Crystal, Symmetry, Functional, Result
orthorhombic Bi₂TiO₅ (bismuth titanium oxide), Cmc2₁, an optimally tuned hybrid with spin-orbit coupling, calculated band-gap energy 3.97 eV
trigonal PbGe₂O₆, P-31m, r²SCAN, "κ_lat along the a axis at 300 K from the phonon Boltzmann equation in r2SCAN 19.41 W m⁻¹ K⁻¹; κ_lat,b (300 K, BTE, r2SCAN) 19.41 W m⁻¹ K⁻¹; lattice thermal conductivity along [001] at 300 K obtained by solving the BTE with r2SCAN force constants 18.54 W m⁻¹ K⁻¹; MFP below which phonons contribute 50% of κ_lat at 300 K (r²SCAN, BTE) 90.5 nm; directionally averaged lattice thermal conductivity κl at 300 K for a monoisotopic composition (Peierls–Boltzmann equation, r2SCAN) 19.38 W m⁻¹ K⁻¹; 4ph scattering rate Γ_4ph normalised by the total rate for heat-carrying modes at 300 K (BTE with r2SCAN force constants) 2.6 %"
CrNiAs2, P-3m1, r²SCAN, formation energy per atom -0.29 eV atom⁻¹
PrSbTe, P4/nmm, r²SCAN, mass density 7.04 g cm⁻³; energy relative to the most stable decomposition products -85 meV/atom; total DOS at the Fermi energy 0.23 per eV per atom